formula  symmetry  case  theory  remark  result
otherwise clean (110)-oriented GaAs surface  -  reaction H* + H* → H2(g) (recombinative desorption) at two bonded surface atoms (Ga-H and Sb-H), in-plane supercell area 1.35 nm²  rev-vdW-DF2//r2SCAN+rVV10  r2SCAN+rVV10 missed its lab check on barriers  Ea 0.97 eV; backward barrier from the adsorbed products 1.28 eV
NbSi2  P6222  P trapped at a vacancy of Si, P next to 5 Nb and 7 Si, including the vacancy's formation, P taken from P2 gas, removed Si referred to the pure element  PBEsol on rescaled r2SCAN geometries  not checked against measurements  dissolution energy neglecting zero-point vibrations -1.27 eV; E_sol incl. r2SCAN ZPE -1.24 eV
4H-SiC  P63mc  substitutional Sc on the Si site next to substitutional Ga on the Si site, 4H polytype, charge -1, spin 1/2, on the hexagonal site of Si and the quasi-cubic site of Si, about Cs symmetry, nucleus: C with 2 Si at 1.82 to 1.83 Å, 1 Ga at 2.00 Å and 1 Sc at 2.12 Å, with the most spin  r2SCAN on HSE06 geometries  -  Voronoi atomic spin population ρ 0.525 electrons
wurtzite AlN  -  substitutional Ti on the Al site next to substitutional S on the N site, q = 0, S = 1, approx. C3v  DD-PBE0 on HSE06 geometries  -  total aluminum spin population 0.23 electrons; total nitrogen spin population 0.22 electrons; total sulfur spin population 0.07 electrons; total titanium spin population 1.48 electrons